Calculated properties

At the r²SCAN with HSE06 band edges level, Zr on Sc's site in ScVO4 in Cmcm (remark: further charges may be stable) shows a number of unpaired electrons (q = +1) of 0.00 and a number of unpaired electrons (q = 0) of 1.
At the r²SCAN+rVV10 with HSE06 band edges level, the point defect Sb_{Te} in CsNaTe in P4/nmm, #129 shows a number of unpaired electrons (q = +1) of 2, a number of unpaired electrons (q = 0) of 1 and a number of unpaired electrons (q = -1) of 0.00.
At the r²SCAN with HSE06 band edges level, Sb on Sn's site in chalcopyrite BeSnAs2 in I-42d shows a number of unpaired electrons (q = +1) of 0.00, a number of unpaired electrons (q = 0) of 1 and a number of unpaired electrons (q = -1) of 0.00.
According to r²SCAN with HSE06 band edges, the point defect O_{S} in hexagonal Y2O2S has a number of unpaired electrons (q = +1) of 1, a number of unpaired electrons (q = 0) of 0.00 and a number of unpaired electrons (q = -1) of 1.
At the r²SCAN with HSE06 band edges level, the point defect v_{S} in KS2O3 in Cc, #9 (site 4a at 0.38 0.14 0.84) (remark: further charges may be stable) shows a number of unpaired electrons (q = 0) of 0.00, a number of unpaired electrons (q = -1) of 1 and a number of unpaired electrons (q = -2) of 0.00.
According to r²SCAN with HSE06 band edges, the point defect v_{O} in Tm4O4(BO3)Cl in P21/c, #14 (site 4e at 0.08 0.62 0.59) (remark: further charges may be stable) has a number of unpaired electrons (q = +2) of 0.00, a number of unpaired electrons (q = +1) of 1, a number of unpaired electrons (q = 0) of 0.00 and a number of unpaired electrons (q = -1) of 1.
According to r²SCAN with HSE06 band edges, interstitial S in PtS in P42/mmc has a number of unpaired electrons (q = +2) of 0.00, a number of unpaired electrons (q = +1) of 1 and a number of unpaired electrons (q = 0) of 0.00.
According to r²SCAN+rVV10 with HSE06 band edges, the point defect N_{i} in antiperovskite Sr3BiN has a number of unpaired electrons (q = +1) of 2, a number of unpaired electrons (q = 0) of 1 and a number of unpaired electrons (q = -1) of 0.00.